| compound | symmetry | case | method | remark | result | experimental value |
|---|---|---|---|---|---|---|
| Sr2F5 | Ibam | - | r²SCAN | - | incompressibility 75 GPa | - |
| monoclinic gallium(III) selenide | - | - | DD-r2SCANH with spin-orbit coupling | - | calculated band gap 2.36 eV | band gap 2.04 eV (β, 77 K, indirect, electroabsorption) |
| MgBeTe2 (110) surface | I-42d, no. 122 | - | r2SCAN+rVV10 | - | surface energy 0.49 J/m² | - |
| Gd(CN2)F | Cmcm, no. 63 | - | r²SCAN | - | magnetic moment per atom 0.00 μB/atom | - |
| Al2SnO5 | Cmcm, no. 63 | Ta_Al | r2SCAN, against HSE06's band edges | - | deepest defect level measured from the nearest band edge 1.54 eV | - |
| LaCoB5O10 | P2_1/c, no. 14 | - | r2SCAN+U | - | incompressibility 160 GPa | - |
| CrZr7O16 | P1, no. 1 | - | HSE | - | calculated band gap 2.81 eV | - |
| SiTe | Cmc21 | (010) surface | band alignment in G0W0 (on r2SCAN's bands) | - | G0W0 ionization potential 5.32 eV; E_vac − E_CBM (G_0W_0) 4.19 eV; G0W0 hole injection barrier from CdTe at the lowest-energy surface -0.98 eV; minimum carrier injection barrier from CdTe in G0W0 -0.98 eV; electron injection barrier from CdTe at the most stable face (G0W0) 0.30 eV | - |
| Ag16In15SbSe16S16 | C2 | (021) surface | r²SCAN | - | surface energy 0.38 J/m² | - |
| NaLaFeH6 | F-43m | - | r²SCAN | - | E_form -0.50 eV atom⁻¹ | - |
| NbVO5 | P4/nmm, no. 129 | neutral Va_V, V-rich | r²SCAN | - | formation energy 12.78 eV | - |
| ε-vanadyl phosphate (111) surface | Cc, no. 9 | - | r²SCAN | may be polar | surface energy 0.73 J/m² | - |
| CuAlSeS | Cc | - | r²SCAN | - | incompressibility 80 GPa | - |
| Mg3TeSe2 | P-3m1 | - | r2SCAN+rVV10 | - | mean atomic volume 22.1 Å3/atom | - |
| CdInAlO4 (112) surface | Cmcm, no. 63 | - | r²SCAN | - | E_vac − E_VBM 6.44 eV | - |
| Ca12Ti11Ge(BO3)24 | P-1, no. 2 | - | HSE | - | calculated band gap 4.95 eV | - |
| Hg2BeTe3 | Cc, no. 9 | - | r2SCAN+rVV10 | - | magnetic moment per atom 0.00 μB/atom | - |
| CdAu2SiO4 (211) surface | I-4, no. 82 | - | r²SCAN | - | surface energy 0.17 J/m² | - |
| Cs2Pd2Hg (0001) surface | R-3m, no. 166 | - | r²SCAN | - | hydrogen adsorption energy calculated with the r²SCAN functional 0.10 eV; oxygen adsorption energy calculated with the r²SCAN functional 0.67 eV; hydrogen adsorption energy minus oxygen adsorption energy with the r2SCAN meta-GGA functional -0.57 eV | - |
| BaPtAuSn2 | P4/nmm, no. 129 | - | RPBE | −1.38 eV on another face | DFT (RPBE) adsorption energy for S* -1.11 eV | - |
| Sr23LuZr4O32 | Cmmm, no. 65 | - | r²SCAN | - | modulus of rigidity (G) 58 GPa; Young's modulus 143 GPa | - |
| Li4Zr3O8 | P2/c, no. 13 | - | HSE | - | calculated min. direct gap 5.49 eV; calculated Eg (with SOC) 5.42 eV | - |
| HfVN2 | P6_3/mmc, no. 194 | - | r²SCAN | - | ρ_calc 9.97 g/cm^3; formation energy ΔEcp relative to the most competing phases 183 meV atom⁻¹; cohesive energy per atom 6.61 eV atom⁻¹ | - |
| Sr3CaMn3TiO12 | Pma2, no. 28 | - | HSE | - | E_form -2.51 eV atom⁻¹ | - |
| Sc4PtGe3 | Pmm2 | (001) surface | r²SCAN | on the first side of (001), next to Ge and Sc | DFT-r2SCAN reaction barrier for N2 dissociation starting from the free molecule and clean surface 0.97 eV; r2SCAN dissociative adsorption energy of N2 (adjacent fragments) -0.75 eV | - |
| Cd3SiO5 | P4/nmm | - | r²SCAN | - | E_form -1.89 eV atom⁻¹ | - |
| UTaC2 (10-14) surface | R-3m, no. 166 | - | GGA-PBEsol | - | surface energy 2.03 J/m² | - |
| Ti2MnFe3 (10-10) surface | P6_3/mmc, no. 194 | - | RPBE | - | DFT (RPBE) adsorption energy for O* -2.59 eV | - |
| Nd3Ni2Sn7 | Cmmm | - | r²SCAN | 4f moments left out | magnetic moment per atom 0.00 μB/atom | - |
| KLaPdO3 | C2/m | - | r²SCAN | without LO-TO splitting | ω_max(Γ) 607 cm⁻¹ | - |
| In3Te2Se2 | C2/m, no. 12 | neutral Va_In | r2SCAN+rVV10 | - | total magnetic moment difference (cell with one vacancy minus perfect cell) 0.00 μ_B | - |
| MgAl2SiN4 (010) surface | Pmn2_1, no. 31 | slab: large | the study of adsorption in HSE06+D4 (starting from r2SCAN+rVV10's structures) | - | HSE06-D4 adsorption energy of CO -1.08 eV | - |